## monoclinic HfO<sub>2</sub>, Hf-site Li (Li<sub>Hf</sub>), C1 geometry, q = -1
r²SCAN results
mean distance from Li to 2 O neighbours (for the defect's Li): 1.979 Å
bond length O-O (at the defect): 1.486 Å
net spin moment: 0 μB